Calculated properties

## IrSi [Pnma], Cl at a vacancy trap on the Ir sublattice, Cl with 4 Si and 1 Ir neighbors
DFT (r2SCAN) results
Cl Bader charge: -0.81 e
Bader atomic volume of chlorine: 17.0 Å³

## ZrSi2 [Cmcm], tantalum diffusion via vacancies, Zr-site substitution with a V_Zr partner, c < a < b setting
DFT (r2SCAN) results
remark: not checked against measurements; activation energies built on it missed their lab check
migration energy in the (010) plane: 5.24 eV
upper limit on the migration energy for diffusion in all three dimensions: 5.86 eV
highest saddle-point energy for solute jumps, relative to the most stable solute–vacancy pair: 5.24 eV

## F/W(100) with 10.0 F atoms nm⁻² adsorbed on the originally clean surface, lateral cell area of 0.80 nm²
rev-vdW-DF2//r2SCAN+rVV10 results
remark: r2SCAN+rVV10 missed its lab check on level shifts; r2SCAN+rVV10's magnetism here may be an artefact
work function (WF): 6.93 eV
work function change relative to the unmodified surface: 2.36 eV

## reconstructed β-Si3N4(0001) surface, free of adsorbates, one impact of a neutral 25 eV Br atom, normally incident, aimed 1.78 Å from N at depth 0.8 Å and 0.46 Å from Si at depth 1.9 Å, substrate temperature 0 K, depths relative to the highest substrate atom, negative above it
r2SCAN molecular dynamics results
remark: one trajectory, not a mean
ΔE_pot(t = 1.2 fs): -0.28 eV
ΔE_pot(t = 9.2 fs): -0.53 eV
ΔE_pot(t = 17.2 fs): -0.70 eV
ΔE_pot(t = 25.2 fs): 0.70 eV
ΔE_pot(t = 34.8 fs): 8.01 eV
ΔE_pot(t = 37.4 fs): 10.30 eV

## 4H-SiC [P63mc], Al on C's site, on the quasi-cubic site of C, net spin 0 μB at charge +5 and 1 μB at charge +4
DD-r2SCAN + one-dimensional multiphonon theory with HSE06 coupling results
remark: it has rearranged away from the named sites; an unsure charge correction; the repulsion is overstated; such values missed their lab check badly, and real capture can be far faster
direct multiphonon hole capture cross-section at 300 K, charge state +4: 2.7e-24 cm²

## Cl-for-Al substitution at the Al3Sc(111)‖w-AlN(000-1) (N-terminated) coincidence interface, substitution at the most open Al site, coverage one solute per 1.16 nm², 4 and 13 surface cells matched, relative rotation 13.9°, AlN strained 3.2% and 3.2%
DFT (r2SCAN) results
remark: not checked against measurements; an idealized interface, with no sites tried inside the AlN; the solute relaxes over 1 Å off that site
bulk-to-segregation-site energy difference for the solute, substitutional in bulk Al3Sc as reference (negative = exothermic segregation): -2.29 eV

## α-quartz SiO2, As_Si-Al_Si complex, lowest formation energy configuration for each q
hybrid DFT (HSE06) results
remark: the pair may not be bound; not checked against measurements
lowest diagonal component of the elastic dipole tensor in its principal axes, for charge state -2 and a Fermi level at the valence band edge (positive if it swells the crystal): -1.7 eV
elastic dipole P_mid (intermediate eigenvalue, positive for outward expansion of the crystal), charge -2, EF = VBM: 2.0 eV
largest elastic dipole eigenvalue at charge -2, Fermi energy at the valence-band maximum (positive if the lattice expands): 15.4 eV

## In2O3 with an amorphous structure, reaction In-O + CH3OH → In-OCH3 + H-O of one molecule with one In-O bond, lowest of all such bonds tested
r2SCAN+rVV10 results
remark: this method missed its lab check on reaction energies; a learned potential made the glass; the search is unsure in glasses with a metal; the attacked bond doesn't fully break
ΔE_rxn (vs. free molecule + empty glass, negative = favourable): 0.38 eV

## Ta4N3 [I4/mmm], F at a vacancy trap on the N sublattice, minimum-energy N position, F coordination: 5 Ta + 4 N
RPBE on rescaled r2SCAN geometries results
remark: not checked against measurements; includes the vacancy's move to another kind of site
binding energy of interstitial fluorine to the vacancy excluding ZPE (positive for attraction): 0.89 eV
vacancy trap binding energy for the fluorine interstitial (attraction positive, r2SCAN ZPVE included): 0.89 eV

## near-interface V_O, a-Al2O3 on bixbyite In2O3(001), 1.1 Å from interface 2 in a-Al2O3, coordinated by 3 Al and 1 In
TASK results
remark: one site in one model; a nearby site is lower; a lower state of another sort isn't counted; not converged with the cell's size; a charge may be bound only by the small cell; a lower structure may be missing; the same calculation in HSE06 missed its lab check
effective Hubbard correlation energy U of the defect at charge +1: -0.86 eV

## S migration along the Σ5 (310)[001] symmetric tilt grain boundary in fcc Ir
DFT (PBEsol) results
remark: the same calculation in r2SCAN missed its lab check
substitutional sulfur energy relative to the most stable sulfur state there: 0.67 eV
relative energy of the S interstitial or interstitialcy, referenced to the most stable S state there: 0.00 eV

## V_O–S complex near the a-Al2O3/β-Ga2O3(-201) interface, in the amorphous Al2O3, 1.1 Å away from interface 1
DFT (r2SCAN) results
remark: one site in one model; not checked against measurements
binding energy of S relative to a free S atom (positive if bound), charge state +1 before and after binding: 3.74 eV
binding energy of S relative to a free S atom (positive if bound), charge state 0 before and after binding: 5.35 eV
binding energy (positive if bound) relative to a free S atom (Fermi level at the CBM of β-Ga2O3): 5.35 eV